Calculated properties

[LAK on r2SCAN geometries] a-InGaZnO4 (low density, 5.53 g/cc), O atom (bonded to 3 Ga; 2.76 Å from the defect) at an O vacancy holding one H (charge -1; as H on metal; the missing O was bonded to 1 In and 2 Ga; nearest metals Ga at 1.6 Å, In at 2.3 Å, Ga at 2.6 Å, Zn at 3.5 Å and Ga at 3.5 Å) (remark: such values missed their lab check; a learned potential made the glass; metals trap two of the electrons, and in HSE06 such forms are almost never as stable as charge +1; includes a lasting rearrangement of the glass): NQCC C_Q for ¹⁷O = 5.03 MHz